First-principles data

Q: What does r2SCAN give for hexagonal SrPdAs (P6_3/mmc, hexagonal)?
A: The linear strain along a (%) per 1% increase in volume is 0.21 and the percent c-axis strain at 1% volumetric strain is 0.58.

Q: What does r2SCAN give for orthorhombic KNa2GaO3 (Pnma, orthorhombic)?
A: The formation energy is -1.82 eV/atom.